{"compound": "scandium tungsten antimonide (Sc3W3Sb2)", "space_group": "Amm2, no. 38", "system": "P = 2 GPa", "method": "PBE", "cell parameter a [Å]": 4.908, "cell length b [Å]": 6.061, "cell parameter along the c axis [Å]": 10.18, "D_calc [g cm⁻³]": 10.20, "average distance from each atom to its closest neighbor [Å]": 2.820, "average first-shell bond length around the Sb site [Å]": 3.100}